First-principles data

HfB2 (P6/mmm), interstitial F, most stable site, F next to 3 Hf and 8 B
functional: r2SCAN
shortest F-Hf interatomic distance: 1.98 Å
shortest F-B interatomic distance: 2.02 Å
d(F–nearest ideal B site): 1.74 Å